Within r2SCAN+U with independent particles and r2SCAN+U's gap, at long wavelengths, fresnoite-type K$_2$V$_3$O$_8$ (gap: own, wavelength: 589, thickness: 100) is found to have an index of refraction n(λ → ∞) at the independent-particle level of 2.02 and a long-wavelength birefringence in the independent-particle approximation of 0.012.
The (221) surface of K5ThF9 (Cmc21) was studied in r2SCAN+rVV10 (remark: perhaps lowered by a distortion), where its surface formation energy equals 0.53 J/m2.
Sm$_2$MnRhO$_6$ (P$\bar{1}$, no. 2) was studied in HSE06 hybrid DFT (remark: 4f levels left out), where its theoretical bandgap energy equals 2.12 eV.
Within r2SCAN meta-GGA, a (111) slab of Pt$_6$B (C2/c, no. 15) is found to have a work function Φ of 5.51 eV.
Within r2SCAN+rVV10, RbLiCdTe2 (I-4m2) is found to have a magnetic moment per atom of 0.00 μB per atom.
Within r2SCAN, from the Fermi surface, KIrSi (P4/nmm, no. 129) is found to have a r2SCAN mean plasma frequency ω$_p$ of 2.23 eV.
Within Boltzmann equation in r2SCAN, with S's mass set to 79, Li$_2$EuGeS$_4$ (I$\bar{4}$2m, no. 121) (temperature: 300, mass of: S, mass: 79.0) (remark: without scattering by spins) is found to have a κ$_l$,b (300 K, BTE, r2SCAN, mass substitution on one element) of 2.75 W m-1 K-1 and a c-axis lattice thermal conductivity at 300 K from the Boltzmann transport equation in r2SCAN with the atomic mass of one element altered of 2.07 W m-1 K-1.
Y$_3$GaTe$_2$ (Immm, no. 71) was studied in HSE06 hybrid DFT (remark: without scattering by electrons; metallic, and in good metals electrons carry most of the heat; the lattice part leaves out scattering by electrons, so may be too high), where its a-axis lattice thermal conductivity at 300 K (BTE, HSE06) equals 12.53 W m-1 K-1, its lattice thermal conductivity along the b axis at 300 K from the Boltzmann transport equation with HSE06 equals 15.37 W m-1 K-1, its phonon thermal conductivity along c at 300 K from Boltzmann transport calculations with the HSE06 hybrid functional equals 11.94 W m-1 K-1, its κ$_L$,avg (300 K, isotopically pure, BTE, HSE06) equals 13.59 W m-1 K-1 and its maximum directional lattice thermal conductivity κ$_{lat}$ at T = 300 K (BTE with HSE06 force constants) equals 15.37 W m-1 K-1.
Fe$_4$CoAl$_5$ (P4/mmm, no. 123) (non-spin-polarized) was studied in r2SCAN meta-GGA, where its density ρ equals 6.08 g/cm³, its E$_{coh}$ equals 4.30 eV/atom and its density of states at the Fermi energy equals 1.157 per eV per atom.
Within DFT-LDA, chromium gallium carbide MAX phase is found to have a shear modulus μ of 137 GPa and a Young's modulus of 339 GPa.
Within rev-vdW-DF2, ZrSe$_5$ (Cmcm, no. 63) is found to have a cell volume per atom of 26.2 Å³/atom.
CrMoO$_4$ (Cmmm, no. 65) was studied in r2SCAN meta-GGA, where its density ρ equals 5.65 g/cm³, its energy above the convex hull of competing phases equals 17 meV per atom and its E$_{coh}$ equals 5.66 eV/atom.
Within r2SCAN+rVV10, the (0001) surface of LiSb2Te4 (R-3m) is found to have a surface formation energy of 0.17 J/m2.
Within r2SCANh, of the electrons alone, at long wavelengths, bismuth scandium oxide (BiScO$_3$) (C2/c, no. 15) is found to have a birefringence δ of 0.097 and a n of 2.227.
CrAsS$_3$ (C2/m, no. 12) was studied in r2SCAN+rVV10, where its largest site-resolved magnetic moment equals 2.71 Bohr magnetons, its saturation magnetization equals 0.33 T and its ferromagnetic stabilization energy relative to the lowest competing magnetic order equals 2 meV per magnetic atom.
Within r2SCAN meta-GGA, CdWN$_2$ (P6$_3$/mmc, no. 194) is found to have a shear modulus μ of 66 GPa and a Young's modulus of 178 GPa.
Sr$_{14}$Nb$_6$O$_{29}$ (P1, no. 1) was studied in HSE06 hybrid DFT, where its cell volume per atom equals 15.6 Å³/atom.
Within r2SCAN meta-GGA, a (11$\bar{2}$0) slab of Sr$_3$WN$_3$ (P6$_3$/m, no. 176) is found to have a work function Φ of 1.68 eV.
Within r2SCAN meta-GGA, lithium metaarsenate (LiAsO$_3$) (C2/c, no. 15) is found to have a formation energy per atom of -1.69 eV/atom.
Within r2SCAN meta-GGA, Sc$_3$ZnTl$_2$ (P4/mmm, no. 123) is found to have a shear modulus μ of 37 GPa and a Young's modulus of 96 GPa.
A (100) slab of Pd$_5$InP (P4/mmm, no. 123) was studied in r2SCAN meta-GGA, where its surface formation energy equals 1.48 J/m2.
Within Boltzmann equation in r2SCAN+D4, with S's mass set to 79, ordered GeSe$_{0.75}$S$_{0.25}$ (P$\bar{1}$, no. 2) (temperature: 300, mass of: S, mass: 79.0) is found to have a r2SCAN Boltzmann-transport lattice thermal conductivity κ$_{lat}$ at 300 K, averaged over x, y and z, with the mass of one element artificially changed of 4.09 W m-1 K-1, a largest eigenvalue of κ$_{lat}$ (r2SCAN, phonon BTE, T = 300 K, one element's mass altered) of 7.60 W m-1 K-1, a lattice thermal conductivity along the least conductive direction at 300 K (BTE, r2SCAN, one element's atomic mass modified) of 1.34 W m-1 K-1, a ratio of κ$_{ph}$ along the most conductive direction to that along the least conductive at 300 K with one element assigned a different mass (Boltzmann transport, r²SCAN meta-GGA) of 5.69, a direction-averaged κ$_L$ at 300 K without isotope scattering (r2SCAN phonon BTE, modified atomic mass for one element) of 4.24 W m-1 K-1 and a mean relative phonon linewidth at 300 K (BTE, r2SCAN, one element's mass changed) of 0.90 %.
Within r2SCANh, defect chalcopyrite HgGa2Te4 (I-4) (remark: without LO-TO splitting) is found to have a maximum zone-center phonon frequency (no LO-TO splitting) of 217 1/cm.
Within r2SCAN meta-GGA, LiCuGa2S4 (I-4) is found to have a shear modulus μ of 31 GPa and a Young's modulus of 81 GPa.